According to r²SCAN+rVV10, Pb2CdO2I2 [C2/m, #12] has a hole effective mass (harmonic mean over directions) of 1.074 mₑ and a maximum zone-centre vibrational frequency of the computational cell of 427.2 cm-1.
According to optB86b-vdW, Ba2AgCuS4 [P4/mmm] (remark: doubtful: it includes the strain energy of another functional's geometry) has an E_f of -1.22 eV atom⁻¹.
At the DFT-PBEsol level, ZnCd4S2Se3 [R3m, #160] (+2% biaxial strain in the (0001) plane) shows an E_strained − E_unstrained of 5.640 meV/atom and a ⟨σ∥⟩ (tension positive) of 1.746 GPa.
At the DFT-PBEsol level, CdZn7S5Se3 [P3m1, #156] shows a hole effective mass (harmonic mean over directions) of 0.383 mₑ.
According to HISS, In3Ga2Al2As7 [I-4m2, #119] has a calculated energy band gap of 1.57 eV.
At the DFT-PBEsol level, LaPdGa2Al4 [P4/mmm, #123] shows a B0 of 96 GPa.
According to DFT-PBEsol, Ru3RhAl4 [Cmmm, #65] has an E_f of -0.76 eV atom⁻¹.
At the HSE06+D3(BJ) level, CAl4Cl6O [R3m, #160] (remark: without LO-TO splitting) shows a maximum zone-center phonon frequency (no LO-TO splitting) of 2204 cm-1.